DFT results

Compound; Symmetry; System; Theory; Remark; Result; measured
Fe2CoGe; P4/mmm; (100) biaxial strain, ε = -0.5%; DFT-PBEsol; -; "N(E) within ~0.2 eV of EF 0.886 states/eV per atom; Fermi-surface average of vF 1.855 10⁵ m/s; spin polarization ratio near the Fermi energy -60.08 %; largest atomic spin magnetic moment 2.268 Bohr magnetons; strain energy Es 0.243 meV per atom; average in-plane stress (σxx + σyy)/2 (tensile > 0) -0.565 GPa"; -
Cu3BiS4; I-42m; -; r²SCAN+SOC; -; N(E) within ~0.2 eV of EF 0.609 states/eV per atom; -
Ir5Al4Ge; P4/mmm; +1% axial strain in the [110] direction; v2-sregTM; doubtful; N(E) within ~0.2 eV of EF 0.333 states/eV per atom; -
L10 MnPd; P4/mmm; -; optB88-vdW; not the ground state; "N(E) within ~0.2 eV of EF 0.566 states/eV per atom; spin polarization ratio near the Fermi energy -55.58 %; largest atomic spin magnetic moment 3.883 Bohr magnetons"; MnPd (CuAuI type, P4/mmm): ordered moment 4.4 μB (for Mn, 298 K, neutron diffraction)
Ca2RhAgGa; Imm2; on the lattice of Ca2RhCuGa; DFT-HSE06; -; N(E) within ~0.2 eV of EF 0.344 states/eV per atom; -
PdNi2Al; P4/mmm; -0.5% uniaxial strain along [001]; rSCAN; -; "N(E) within ~0.2 eV of EF 0.644 states/eV per atom; Fermi-surface average of vF 3.185 10⁵ m/s; spin polarization ratio near the Fermi energy -65.80 %; largest atomic spin magnetic moment 0.411 Bohr magnetons"; -
Ta2W; I4/mmm; -; DFT-PBEsol; -; "N(E) within ~0.2 eV of EF 0.921 states/eV per atom; Fermi-surface average of vF 5.428 10⁵ m/s"; -
ScNbRu4; F-43m; at the lattice parameters of ScNbCo4; DFT-PBEsol; -; N(E) within ~0.2 eV of EF 0.923 states/eV per atom; -
Ta3Pd2; I4/mmm; at the lattice parameters of V3Pd2; WC; -; N(E) within ~0.2 eV of EF 0.609 states/eV per atom; -
CsMnSe2; I-4m2; -; r²SCAN+SOC; -; "N(E) within ~0.2 eV of EF 0.526 states/eV per atom; largest atomic spin magnetic moment 4.075 Bohr magnetons; magnitude of the largest atomic orbital magnetic moment 0.027 Bohr magnetons"; -
Y3Au2Ga; P4/mmm; +1.5% axial strain in the [100] direction; DFT-HSE06; -; "N(E) within ~0.2 eV of EF 0.441 states/eV per atom; strain energy Es 1.357 meV per atom; uniaxial normal stress (compression negative) 1.243 GPa"; -
GaSe; Fm-3m; -; DFT (LDA); -; "N(E) within ~0.2 eV of EF 0.381 states/eV per atom; Fermi-surface average of vF 10.65 10⁵ m/s; energy relative to the R-3m phase 126.5 meV per atom"; -
Nb2PtAu; Cmmm; -; revTPSS; -; "N(E) within ~0.2 eV of EF 0.655 states/eV per atom; Fermi-surface average of vF 5.047 10⁵ m/s"; -
PdAuNiSn2; P3m1; +1% (10-10) biaxial strain, out-of-plane dimension fixed; SCAN; -; N(E) within ~0.2 eV of EF 0.387 states/eV per atom; -
Cu3AsTe4; I-42m; -; SOGGA; -; N(E) within ~0.2 eV of EF 0.382 states/eV per atom; -
WMoC; P-3m1; -; optB86b-vdW; -; N(E) within ~0.2 eV of EF 0.492 states/eV per atom; -
Ni6HfAl; P-6m2; -; TM; -; N(E) within ~0.2 eV of EF 0.939 states/eV per atom; -
TiNi2; Fd-3m; +0.8% axial strain in the [001] direction; DFT-PBEsol; -; "N(E) within ~0.2 eV of EF 1.328 states/eV per atom; strain energy Es 0.519 meV per atom; uniaxial normal stress (compression negative) 1.702 GPa"; -
BaAgAl2Si; Imm2; at the lattice parameters of BaMgAl2Si; SCAN; -; N(E) within ~0.2 eV of EF 0.294 states/eV per atom; -
Ti3S2Se4; P3m1; +1% (0001) biaxial strain, out-of-plane dimension fixed; HSE06+D3(BJ); -; "N(E) within ~0.2 eV of EF 0.106 states/eV per atom; strain energy Es 2.167 meV per atom; average in-plane stress (σxx + σyy)/2 (tensile > 0) 1.754 GPa"; -
ordered WSi0.75Ge0.25; C2/m; at the lattice parameters of Ti4Si3Ge; DFT (LDA); doubtful: a control may not isolate what it is meant to, or may not be quite as described; N(E) within ~0.2 eV of EF 0.736 states/eV per atom; -
MoNi2Zn; P4/mmm; -; rMS-RPBEl; -; "N(E) within ~0.2 eV of EF 0.729 states/eV per atom; Fermi-surface average of vF 3.557 10⁵ m/s"; -
Ba3GaO; Pm-3m; -; rMS-RPBEl; -; N(E) within ~0.2 eV of EF 0.970 states/eV per atom; -
Zr6C2O; P-31m; -; DFT-HSE06; -; N(E) within ~0.2 eV of EF 0.706 states/eV per atom; -